DFT results

r2SCAN meta-GGA run on substitutional Al on an Si site at the coincidence interface between tetragonal MoSi2(110) and Ti(0001), solute on the most open Si site, interfacial coverage 1 atom / 0.71 nm², surface cells matched 4:9, rotation 0.1°, Ti strained 2.8% and 2.5% (remark: not checked against measurements; an idealized interface, with no sites tried inside the Ti; a lower structure may exist) finished: segregation energy relative to a substitutional site in bulk MoSi2 (negative = favorable segregation) = 0.35 eV
r2SCAN meta-GGA run on substitutional Al on an Si site at the coincidence interface between tetragonal MoSi2(110) and Ru(0001), solute on the most open Si site, interfacial coverage 1 atom / 1.24 nm², surface cells matched 7:19, rotation 4.2°, Ru strained 1.6% and 1.3% (remark: not checked against measurements; an idealized interface, with no sites tried inside the Ru) finished: segregation energy relative to a substitutional site in bulk MoSi2 (negative = favorable segregation) = -0.03 eV
r2SCAN meta-GGA run on Cu replacing Si at the (211) twin in C11b-structured MoSi2, Si substitutional site, 2.5 Å off the boundary plane, 1 solute/0.85 nm² (remark: not checked against measurements) finished: segregation energy relative to a substitutional site in bulk MoSi2 (negative = favorable segregation) = -0.08 eV
DFT (PBEsol) run on Al on Si at the coincident-site interface of tetragonal MoSi2 (110) and β Si3N4 (0001), A = 0.53 nm² per solute, coincidence lattice of 3:1 surface meshes, azimuthal rotation 29.9°, Si3N4 strained by 3.1% and 2.8% (remark: not checked against measurements; an idealized interface, with no sites tried inside the Si3N4) finished: energy of the solute at its most stable segregation site minus that on a substitutional site in bulk MoSi2 = -0.07 eV